DFT results

Task: estimate the rMS-RPBEl result for AgNiS₂ (P6₃/mmc, no. 194).
Answer: reflectivity R(λ = 589 nm) 51.02 %, n(589 nm) 3.311, extinction coefficient κ (λ = 589 nm) 2.908, n(193 nm) 1.269 and extinction coefficient κ (λ = 193 nm) 1.044

Task: estimate the DFT-PBEsol result for C₈Ge₇Nb (P3m1, no. 156) (on the lattice of NbSi7C8).
Answer: reflectivity R(λ = 589 nm) 27.85 %, n(589 nm) 3.216, extinction coefficient κ (λ = 589 nm) 0.236, n(193 nm) 3.923 and extinction coefficient κ (λ = 193 nm) 1.966

Q: What does DFT-r2SCAN give for Ag₃AuCo₃Rh (P4̄m2, no. 115) (on the lattice of RhCo3Ag3Cu) (remark: doubtful: it relaxed to a cell whose proportions differ from the given one's by over 8%)?
A: The reflectivity R(λ = 589 nm) is 63.96 %, the n(589 nm) is 2.202, the extinction coefficient κ (λ = 589 nm) is 3.767, the n(193 nm) is 1.311 and the extinction coefficient κ (λ = 193 nm) is 1.449.

Task: estimate the DFT-r2SCAN result for α-Ta2C (P-3m1) (remark: doubtful: two programs disagree under PBEsol).
Answer: reflectivity R(λ = 589 nm) 51.68 %, extinction coefficient κ (λ = 589 nm) 2.944 and extinction coefficient κ (λ = 193 nm) 2.212

Task: estimate the rSCAN result for Au₆InSn (Cmmm, no. 65) (+1.5% shear strain between [100] and [010]).
Answer: reflectivity R(λ = 589 nm) 74.13 %, n(589 nm) 1.702, extinction coefficient κ (λ = 589 nm) 4.361, n(193 nm) 1.182 and extinction coefficient κ (λ = 193 nm) 1.760

Q: What does DFT-PBEsol give for Co₃RuW₂ (R3̄m, no. 166) (on the lattice of Nb2RuCo3)?
A: The reflectivity R(λ = 589 nm) is 64.45 %, the n(589 nm) is 3.145, the extinction coefficient κ (λ = 589 nm) is 4.267, the n(193 nm) is 1.064 and the extinction coefficient κ (λ = 193 nm) is 2.536.

Task: estimate the evGW0@r2SCAN result for F₈SbTl (Amm2, no. 38).
Answer: reflectivity R(λ = 589 nm) 4.071 %, n(589 nm) 1.506, extinction coefficient κ (λ = 589 nm) 0.000, n(193 nm) 1.667 and extinction coefficient κ (λ = 193 nm) 0.142

Task: estimate the DFT-PBEsol result for InLa₂Pb₃Pt₄ (P4̄m2, no. 115) (remark: doubtful).
Answer: reflectivity R(λ = 589 nm) 50.47 % and extinction coefficient κ (λ = 589 nm) 2.721

Task: estimate the DFT-r2SCAN result for FeO₃Tl (R3̄, no. 148) (+1.5% shear strain between [1-100] and [11-20]).
Answer: reflectivity R(λ = 589 nm) 40.29 %, n(589 nm) 3.037, extinction coefficient κ (λ = 589 nm) 2.012, n(193 nm) 1.365 and extinction coefficient κ (λ = 193 nm) 1.600

Q: What does DFT-PBEsol give for SrPtSn (P213) (on the lattice of SrPtGe)?
A: The reflectivity R(λ = 589 nm) is 56.28 %, the n(589 nm) is 2.691, the extinction coefficient κ (λ = 589 nm) is 3.316, the n(193 nm) is 1.448 and the extinction coefficient κ (λ = 193 nm) is 1.492.

Task: estimate the DFT-r2SCAN result for TaTi3C2Ge2 (Pmm2) (+0.8% uniaxial strain along [001]).
Answer: reflectivity R(λ = 589 nm) 46.81 %, n(589 nm) 3.608, extinction coefficient κ (λ = 589 nm) 2.429, n(193 nm) 1.599 and extinction coefficient κ (λ = 193 nm) 2.407

Task: estimate the MS0 result for Ag2HgSnS3Se (Pm).
Answer: reflectivity R(λ = 589 nm) 20.90 %, extinction coefficient κ (λ = 589 nm) 0.608, n(193 nm) 1.987 and extinction coefficient κ (λ = 193 nm) 1.593

Q: What does DFT-PBEsol give for TiP-type AsHf (+2% biaxial strain in the (0001) plane)?
A: The reflectivity R(λ = 589 nm) is 47.31 %, the n(589 nm) is 2.791, the extinction coefficient κ (λ = 589 nm) is 2.611, the n(193 nm) is 1.867 and the extinction coefficient κ (λ = 193 nm) is 2.413.

Q: What does HSE06+BSE give for MgAl2O4 spinel (Fd-3m) (-1.5% uniaxial strain along [111])?
A: The reflectivity R(λ = 589 nm) is 7.767 % and the n(589 nm) is 1.773.
Experimentally, unstrained MgAl2O4 (Fd-3m) has a refractive index of 1.72 (mean index).

Task: estimate the DFT-r2SCAN result for Au2Ag2Ga (P4/mbm) (-2% uniaxial strain along [110]).
Answer: reflectivity R(λ = 589 nm) 82.28 %, n(589 nm) 0.894, extinction coefficient κ (λ = 589 nm) 4.074, n(193 nm) 1.132 and extinction coefficient κ (λ = 193 nm) 1.419

Task: estimate the DFT-r2SCAN result for BaO₆Ru₂Sn (P4/mmm, no. 123).
Answer: reflectivity R(λ = 589 nm) 20.37 %, n(589 nm) 2.479, extinction coefficient κ (λ = 589 nm) 0.591, n(193 nm) 1.862 and extinction coefficient κ (λ = 193 nm) 1.850